DFT results

With rVV10, we obtain for orthorhombic EuCdGeSe4 [Ama2] a ΔE_f of -0.85 eV per atom.